PBE gives the (111) L12 Ag₃Au surface (film 4.8 angstroms in thickness) a mean nearest-neighbor separation of 2.930 angstrom, a height difference between the highest and lowest nuclei in the film of 2.479 angstrom and a shortest interatomic distance of 2.930 angstrom.

PBE predicts that a (110) film of TaV4 (about 8 Å thick ({321} on the underlying cubic axes), with Ti for the outermost V) has a mean nearest-neighbor separation of 2.533 angstrom and a thickness excluding van der Waals radii of 7.196 angstrom.